HfCp2Me2 adsorbed on α-cristobalite SiO2(101) with 4.9 single silanols per nm², coverage 0.61 per nm², intact / r²SCAN+rVV10 / shortest nonbonded distance from adsorbate C to surface H: 2.40 Å / largest change in Hf-C bond length on adsorption: -0.033 Å / largest change in C-C bond length on adsorption: 0.011 Å
1,3-dimethylimidazol-2-ylidene adsorbed on Si(100)-(2×1), with one OH and one H on each dimer, and every OH on the same side of the row, adsorbed as the whole molecule, 0.85 per square nanometre / r²SCAN+rVV10 (remark: at best metastable, as a reacted form is lower in r2SCAN+rVV10) / shortest nonbonded distance from adsorbate C to surface H: 1.80 Å